Simulation summary

amorphous InGaZnO4 (cooled at 3 K/ps), O atom (bonded to 4 Zn; 3.95 Å from the defect) at an O vacancy (charge +2; the missing O was bonded to 2 In, 1 Ga and 1 Zn; nearest metals In at 2.0 Å, Zn at 2.1 Å, Ga at 2.3 Å, In at 2.8 Å and In at 2.8 Å)
functional: r²SCAN
remark: such values missed their lab check; a learned potential made the glass; includes a lasting rearrangement of the glass
electric quadrupole coupling constant C_Q of the O-17 nucleus: 1.44 MHz
η (EFG): 0.85

amorphous In-Ga-Zn oxide (In:Ga:Zn = 4:2:3), O atom (bonded to 2 Ga and 1 Zn; 3.22 Å from the defect) at interstitial H (charge -1; as a hydroxyl; nearest metals Zn at 2.5 Å, Zn at 2.5 Å, In at 2.6 Å, In at 2.9 Å and In at 3.0 Å)
functional: HSE06 on r2SCAN geometries
remark: such values missed their lab check; a learned potential made the glass; it may ionize in a larger cell; metals trap two of the electrons, and in HSE06 such forms are almost never as stable as charge +1
electric quadrupole coupling constant C_Q of the O-17 nucleus: 5.93 MHz

a-InGaZnO (In:Ga:Zn = 3:1:2), O atom (bonded to 3 In and 1 Zn; 3.90 Å from the defect) at an O vacancy (charge +2; the missing O was bonded to 2 In and 2 Zn; nearest metals Zn at 1.9 Å, In at 2.2 Å, In at 2.3 Å, Zn at 2.5 Å and In at 3.6 Å)
functional: LAK on r2SCAN geometries
remark: such values missed their lab check; a learned potential made the glass
electric quadrupole coupling constant C_Q of the O-17 nucleus: -2.40 MHz

a-InGaZnO (In:Ga:Zn = 2:2:1), O atom (bonded to 3 In and 1 Zn at 2.02 to 2.35 Å), melt-quench model no. 2, without defects
functional: LAK on r2SCAN geometries
remark: such values missed their lab check; a learned potential made the glass
electric quadrupole coupling constant C_Q of the O-17 nucleus: -2.18 MHz